DFT results

[HSE06 ΔSCF on r2SCAN+rVV10 geometries] amorphous SiO2 with 4.1 OH per nm², N atom (in a molecule with no bond to the surface; bonded to 2 C and Si; accepting an H bond from O) of intact adsorbed SiH2(NEt2)2, coverage 0.69 per nm² (remark: its lab check passed, but had no case like this; one small patch, and a learned potential made the glass; the surface is metastable, as it has a lower form): N 1s XPS peak position on a binding-energy scale zeroed at the adsorbate-free surface's vacuum level and calibrated with one measured line = 403.92 eV
[HSE06 ΔSCF on r2SCAN+rVV10 geometries] bare β-Si3N4(0001), N atom (bonded to H and 2 C, and to Si of the surface; donating an H bond to N) of intact adsorbed HNMe2, coverage 0.67 per nm² (remark: its lab check passed, but had no case like this; the surface is metastable, as it has a lower form): N 1s XPS peak position on a binding-energy scale zeroed at the adsorbate-free surface's vacuum level and calibrated with one measured line = 406.32 eV, N 1s binding energy shift relative to the substrate peak = 3.66 eV
[r2SCAN ΔSCF on r2SCAN+rVV10 geometries] AlN(0001) with 0.75 ML NH2 and 0.25 ML NH3 together capping every top Al atom, surface N atom (bonded to 2 H and Al, and to Al of the adsorbate; donating an H bond to N; level with the adsorbate-free surface's top heavy atom; one of 3 alike) beside intact adsorbed AlCl3, at a coverage of 1.00/nm² (remark: its lab check passed, but had no case like this; the slab has an unscreened polarization field; the slab's own field lowers the top's lines by roughly 0.55 eV against the substrate's): N 1s XPS peak position on a binding-energy scale zeroed at the adsorbate-free surface's vacuum level and calibrated with one measured line = 401.95 eV, N 1s binding energy shift relative to the substrate peak = 1.25 eV, initial-state N 1s chemical shift referenced to the substrate signal = 0.28 eV
[r2SCAN ΔSCF on r2SCAN+rVV10 geometries] bare Ru(0001) surface, N atom (in C8H24N4Ta; bonded to 2 C and Ta, and to Ru of the surface; one of 3 alike) of the adsorbed product of the step Ta(NMe2)5 → Ta(NMe2)4* + NMe2*, at a coverage of 0.99/nm² (remark: its lab check passed, but had no case like this; the product may have lower forms): Fermi-referenced N 1s XPS binding energy calibrated to a single measured peak = 399.06 eV
[PBEsol ΔSCF on r2SCAN+rVV10 geometries] pristine monoclinic HfO2(-111), N atom (in C9H17HfN2; bonded to 2 C and Hf, and to Hf of the surface; one of 2 alike) of the adsorbed product of the step HfCp(NMe2)3 → Hf(C5H5)(NMe2)2* + NMe2*, at a coverage of 0.76/nm² (remark: its lab check passed, but had no case like this; the product may have lower forms): N 1s XPS peak position on a binding-energy scale zeroed at the adsorbate-free surface's vacuum level and calibrated with one measured line = 403.50 eV